When C12H10Cl2HgN2O4 (space group P-1) is calculated with r2SCAN+rVV10, the mh* along a is 0.72 mₑ.
When SnMgAg2Se4 (space group I-42m) is calculated with r2SCAN+rVV10, the hole effective mass in the ab plane is 0.75 mₑ and the hole mass parallel to the c-axis is 0.90 mₑ.
We ran r2SCAN+U on PtMnLi4O6 (space group C2) and found that its effective hole mass along a direction tilted 2° from the c axis is 2.9 mₑ, its hole effective mass along the b axis is 3.2 mₑ and its m* of holes at 2° from the normal to (100) is 4.2 mₑ.
When C8H11N5O4 (space group P-1) is calculated with r2SCAN+rVV10, the hole effective mass at 5° from the b axis is 15 mₑ.
When SmPr2Cs3Te6 (space group C2/m) is calculated with r2SCAN+rVV10, the mh* along a is 0.42 mₑ, the hole effective mass along the b axis is 0.42 mₑ and the mh* (⊥ ab plane) is 2.5 mₑ.
We ran r2SCAN on K2Ti(O2)F4·H2O (space group P21/c) and found that its effective hole mass along a direction tilted 2° from the c axis is 6.4 mₑ and its m* of holes at 2° from the normal to (100) is 9.6 mₑ.
When GaMgBO4 (space group Cmcm) is calculated with r2SCAN, the mh* along a is 0.97 mₑ, the hole mass parallel to the c-axis is 2.8 mₑ and the hole effective mass along the b axis is 11 mₑ.
When Cs2CaMgAs2 (space group P-4m2) is calculated with r2SCAN+rVV10, the hole effective mass in the ab plane is 2.0 mₑ and the hole mass parallel to the c-axis is 6.5 mₑ.
When AgHgBr3 (space group Cmc21) is calculated with r2SCAN+rVV10, the hole effective mass along the b axis is 1.5 mₑ, the hole mass parallel to the c-axis is 1.7 mₑ and the mh* along a is 3.4 mₑ.
We ran r2SCAN+U on cobalt(III) oxide (space group Pbcn) and found that its hole mass parallel to the c-axis is 2.8 mₑ, its hole effective mass along the b axis is 4.8 mₑ and its mh* along a is 7.5 mₑ.
We ran r2SCAN+rVV10 on Ba2BiFeS5 (space group Pnma) and found that its hole effective mass along the b axis is 10 mₑ, its mh* along a is 14 mₑ and its hole mass parallel to the c-axis is 32 mₑ.
When MnGd2SbO7 (space group Imma) is calculated with r2SCAN+U, the hole mass parallel to the c-axis is 0.94 mₑ, the hole effective mass along the b axis is 4.0 mₑ and the mh* along a is 7.0 mₑ.